Simulation summary

[optB88-vdW//rev-vdW-DF2] CH(ads) on CoSi2(110), mixed Co–Si termination, surface cell area 1.21 nm² (remark: not checked against measurements; the surface itself rearranges): average formation energy per adsorbate with respect to CH4 and H2 gases, 9.9 adsorbates/nm² = 1.33 eV, average formation energy per adsorbate with respect to CH4 and H2 gases, 12.4 adsorbates/nm² = 1.68 eV
[optB88-vdW//rev-vdW-DF2] NH(ads) on Mo(321), surface cell area 1.11 nm² (remark: the surface itself rearranges; a forced packing, past saturation): average formation energy per adsorbate with respect to NH3 and H2 gases, 21.6 adsorbates/nm² = -0.01 eV
[r2SCAN+rVV10//rev-vdW-DF2] adlayer of Cp on N-terminated ε-TaN(10-11), surface cell area 1.12 nm² (remark: not checked against measurements; a forced packing, past saturation): average formation energy per adsorbate with respect to CH4 and H2 gases, 4.5 adsorbates/nm² = 5.64 eV
[RPBE//rev-vdW-DF2] an adlayer of BH on Ru(10-11), 0.93 nm² cell: average formation energy per adsorbate with respect to BH3 and H2 gases, 17.3 adsorbates/nm² = -1.55 eV, average formation energy per adsorbate with respect to BH3 and H2 gases, 22.7 adsorbates/nm² = -1.27 eV, average formation energy per adsorbate with respect to BH3 and H2 gases, 23.8 adsorbates/nm² = -1.20 eV
[RPBE//rev-vdW-DF2] overlayer of N atoms on HfSi(210) (Si termination, b < c < a), surface cell area 1.07 nm² (remark: not checked against measurements; the surface itself rearranges; may be far too high, as forms that rebuild the surface were set aside): ΔEf per adsorbate at 15.9 nm^-2 vs. N2(g), mean = -0.65 eV, ΔEf per adsorbate at 16.8 nm^-2 vs. N2(g), mean = -0.58 eV
[optB88-vdW//rev-vdW-DF2] an adlayer of CHC on Si-terminated ZrSi2(021) (axes c < a < b), 0.92 nm² cell (remark: not checked against measurements): average formation energy per adsorbate with respect to CH4 and H2 gases, 1.1 adsorbates/nm² = 2.69 eV, average formation energy per adsorbate with respect to CH4 and H2 gases, 2.2 adsorbates/nm² = 2.70 eV, average formation energy per adsorbate with respect to CH4 and H2 gases, 3.3 adsorbates/nm² = 2.71 eV, average formation energy per adsorbate with respect to CH4 and H2 gases, 5.5 adsorbates/nm² = 2.87 eV, average formation energy per adsorbate with respect to CH4 and H2 gases, 6.6 adsorbates/nm² = 2.89 eV
[RPBE//rev-vdW-DF2] atomic F adsorbed on Si-terminated RhSi(011) (MnP structure type, axes b < a < c), surface cell area 1.58 nm² (remark: not checked against measurements): ΔEf per adsorbate at 0.6 nm^-2 vs. F2(g), mean = -4.10 eV, ΔEf per adsorbate at 2.5 nm^-2 vs. F2(g), mean = -4.08 eV, ΔEf per adsorbate at 5.1 nm^-2 vs. F2(g), mean = -4.00 eV
[RPBE//rev-vdW-DF2] atomic I adsorbed on Ni-terminated δ-Ni2Si(100) (axes b < a < c), surface cell area 1.05 nm² (remark: not checked against measurements): ΔEf per adsorbate at 6.7 nm^-2 vs. I2(g), mean = -0.88 eV, ΔEf per adsorbate at 7.6 nm^-2 vs. I2(g), mean = -0.81 eV
[optB88-vdW//rev-vdW-DF2] adlayer of (CH3)3CN on the Si-terminated (110) surface of Mo5Si3, surface cell area 1.68 nm² (remark: not checked against measurements; the surface itself rearranges; at best metastable in rev-vdW-DF2; a forced packing, past saturation): adlayer energy of formation normalized per adsorbate, 5.4 adsorbates per nm², reference gases CH4, NH3 and H2 = 3.29 eV
[r2SCAN+rVV10//rev-vdW-DF2] NH2 adsorbed on IrSi(011) with Si termination (axes b < a < c), surface cell area 1.57 nm² (remark: not checked against measurements; the surface itself rearranges; at best metastable in rev-vdW-DF2): average formation energy per adsorbate with respect to NH3 and H2 gases, 15.3 adsorbates/nm² = 0.21 eV
[r2SCAN+rVV10//rev-vdW-DF2] layer of atomic chlorine adsorbed on silicon-terminated C49-TiSi2(021) (cell axes ordered a < c < b), surface cell area 1.36 nm² (remark: not checked against measurements; the surface itself rearranges): ΔEf per adsorbate at 8.8 nm^-2 vs. Cl2(g), mean = -2.21 eV
[optB88-vdW//rev-vdW-DF2] an adlayer of OH on Al/Rh-terminated RhAl(110), 1.01 nm² cell (remark: not checked against measurements; the surface itself rearranges; may be far too high, as forms that rebuild the surface were set aside): average formation energy per adsorbate with respect to H2O and H2 gases, 15.8 adsorbates/nm² = -0.76 eV
[RPBE//rev-vdW-DF2] PtSi(011) (axes b < a < c), Si-terminated, with an atomic N adlayer, surface cell area 1.58 nm² (remark: not checked against measurements; the surface itself rearranges; may be far too high, as forms that rebuild the surface were set aside): ΔEf per adsorbate at 0.6 nm^-2 vs. N2(g), mean = 0.95 eV
[optB88-vdW//rev-vdW-DF2] adlayer of Cp on Si-terminated tetragonal WSi2(112), surface cell area 1.66 nm² (remark: not checked against measurements): average formation energy per adsorbate with respect to CH4 and H2 gases, 0.6 adsorbates/nm² = 4.74 eV, average formation energy per adsorbate with respect to CH4 and H2 gases, 1.2 adsorbates/nm² = 4.75 eV, average formation energy per adsorbate with respect to CH4 and H2 gases, 1.8 adsorbates/nm² = 4.86 eV, average formation energy per adsorbate with respect to CH4 and H2 gases, 2.4 adsorbates/nm² = 4.87 eV, average formation energy per adsorbate with respect to CH4 and H2 gases, 3.0 adsorbates/nm² = 4.96 eV, average formation energy per adsorbate with respect to CH4 and H2 gases, 3.6 adsorbates/nm² = 4.97 eV
[RPBE//rev-vdW-DF2] adlayer of (CH3)3CN on the Si-terminated (110) surface of Mo3Si, surface cell area 2.03 nm² (remark: not checked against measurements; a forced packing, past saturation; lies above a mixture of thinner and denser layers in rev-vdW-DF2): adlayer energy of formation normalized per adsorbate, 4.4 adsorbates per nm², reference gases CH4, NH3 and H2 = 5.37 eV
[RPBE//rev-vdW-DF2] an adlayer of atomic C on Si/Ti-terminated Ti5Si3(0001), 1.44 nm² cell (remark: not checked against measurements; the surface itself rearranges; a forced packing, past saturation; its magnetic state may differ from rev-vdW-DF2's): average formation energy per adsorbate with respect to CH4 and H2 gases, 16.0 adsorbates/nm² = 1.87 eV
[r2SCAN+rVV10//rev-vdW-DF2] adlayer of SiCl on the Si-terminated (111) surface of NiSi2, surface cell area 1.15 nm² (remark: not checked against measurements; lies above a mixture of thinner and denser layers in rev-vdW-DF2): adlayer energy of formation normalized per adsorbate, 1.7 adsorbates per nm², reference gases SiH4, HCl and H2 = -1.21 eV, adlayer energy of formation normalized per adsorbate, 6.1 adsorbates per nm², reference gases SiH4, HCl and H2 = -1.19 eV, adlayer energy of formation normalized per adsorbate, 9.5 adsorbates per nm², reference gases SiH4, HCl and H2 = -0.94 eV
[r2SCAN+rVV10//rev-vdW-DF2] adlayer of iPr-amd on Co(0001), 1.33 nm² cell, iPr-amd: N,N'-diisopropylacetamidinate (remark: not checked against measurements): adlayer energy of formation normalized per adsorbate, 0.8 adsorbates per nm², reference gases CH4, NH3 and H2 = 6.00 eV
[r2SCAN+rVV10//rev-vdW-DF2] CH3CH(CH2)CH3/γ-TiAl(110) (Al-terminated), surface cell area 1.37 nm² (remark: not checked against measurements; the surface itself rearranges; at best metastable in rev-vdW-DF2; the slab's lower magnetic state isn't used): average formation energy per adsorbate with respect to CH4 and H2 gases, 5.8 adsorbates/nm² = 3.19 eV
[rev-vdW-DF2] CH3C(ads) on Ni(111), surface cell area 0.85 nm² (remark: not checked against measurements): average formation energy per adsorbate with respect to CH4 and H2 gases, 1.2 adsorbates/nm² = 1.25 eV, average formation energy per adsorbate with respect to CH4 and H2 gases, 3.5 adsorbates/nm² = 1.25 eV, average formation energy per adsorbate with respect to CH4 and H2 gases, 4.7 adsorbates/nm² = 1.25 eV, average formation energy per adsorbate with respect to CH4 and H2 gases, 5.9 adsorbates/nm² = 1.29 eV, average formation energy per adsorbate with respect to CH4 and H2 gases, 7.1 adsorbates/nm² = 1.34 eV, average formation energy per adsorbate with respect to CH4 and H2 gases, 8.3 adsorbates/nm² = 1.40 eV
[RPBE//rev-vdW-DF2] an adlayer of atomic Cl on Ni/Si-terminated NiSi(111), 1.16 nm² cell (remark: not checked against measurements; the surface itself rearranges; may be far too high, as forms that rebuild the surface were set aside): ΔEf per adsorbate at 12.1 nm^-2 vs. Cl2(g), mean = -0.89 eV
[rev-vdW-DF2] adlayer of dmap on Al/Ni-terminated NiAl(110), 1.64 nm² cell, dmap: 1-dimethylamino-2-propoxide (remark: not checked against measurements): average formation energy per adsorbate at a coverage of 0.6 nm⁻², relative to gas-phase CH4, H2O, NH3 and H2 = 2.90 eV, average formation energy per adsorbate at a coverage of 1.2 nm⁻², relative to gas-phase CH4, H2O, NH3 and H2 = 3.07 eV, average formation energy per adsorbate at a coverage of 1.8 nm⁻², relative to gas-phase CH4, H2O, NH3 and H2 = 3.12 eV, average formation energy per adsorbate at a coverage of 2.4 nm⁻², relative to gas-phase CH4, H2O, NH3 and H2 = 3.33 eV, average formation energy per adsorbate at a coverage of 3.0 nm⁻², relative to gas-phase CH4, H2O, NH3 and H2 = 3.49 eV, average formation energy per adsorbate at a coverage of 4.3 nm⁻², relative to gas-phase CH4, H2O, NH3 and H2 = 3.76 eV
[rev-vdW-DF2] an adlayer of NH2 on Sc/Si-terminated ScSi(010) (axes c < a < b), 1.16 nm² cell (remark: not checked against measurements): average formation energy per adsorbate with respect to NH3 and H2 gases, 0.9 adsorbates/nm² = -1.39 eV, average formation energy per adsorbate with respect to NH3 and H2 gases, 3.4 adsorbates/nm² = -1.39 eV, average formation energy per adsorbate with respect to NH3 and H2 gases, 5.2 adsorbates/nm² = -1.23 eV, average formation energy per adsorbate with respect to NH3 and H2 gases, 6.9 adsorbates/nm² = -1.13 eV
[RPBE//rev-vdW-DF2] adlayer of dmap on Cu(111), 0.9 nm² cell, dmap: 1-dimethylamino-2-propoxide (remark: not checked against measurements; the surface itself rearranges; at best metastable in rev-vdW-DF2; a forced packing, past saturation): average formation energy per adsorbate at a coverage of 5.5 nm⁻², relative to gas-phase CH4, H2O, NH3 and H2 = 8.54 eV